With r2SCAN meta-GGA, we obtain for Zn₄Au₃PdSr₂ (P4̄m2) a width of the hyperbolic region of 0.00 eV and a ⟨ε2^inter⟩ (800–2500 nm) of 41.
With r2SCAN meta-GGA, we obtain for Ni₂Y₃Si₂ (Immm) a width of the hyperbolic region of 0.00 eV and a ⟨ε2^inter⟩ (800–2500 nm) of 36.
With r2SCAN meta-GGA, we obtain for InAuYb (P6̄2m) a width of the hyperbolic region of 0.00 eV and a ⟨ε2^inter⟩ (800–2500 nm) of 41.
Calculations on LaZn3In (Cmme) with r2SCAN meta-GGA yield a width of the hyperbolic region of 0.00 eV and a ⟨ε2^inter⟩ (800–2500 nm) of 29.